Simulation summary

GGA-PBEsol run on ZnSiN2 in P3m1, at 5 GPa finished: enthalpy relative to the R3m phase = 13.78 meV per atom
AM05 run on Li₂MnV₃O₈ in R3̄m, under 2 GPa (remark: doubtful: it includes the strain energy of another functional's geometry) finished: enthalpy relative to the R3m phase = -6.81 meV per atom
GGA-PBEsol run on SrHfO3 in Amm2, at 10 GPa finished: enthalpy relative to the R3m phase = 0.010 meV per atom
r²SCAN+rVV10 run on WS₂ in P6₃/mmc, under 3 GPa (remark: doubtful: it includes the strain energy of another functional's geometry) finished: enthalpy relative to the R3m phase = -0.74 meV per atom